First-principles data

1. CoPTe [P2_1/c, #14], (110) face, 12.2 Å film: r²SCAN vacuum work function 4.56 eV
2. La6In2N, film, in (111) orientation,, about 12 Å thick (on the ordered crystal's own axes): HSE06 vacuum work function 3.04 eV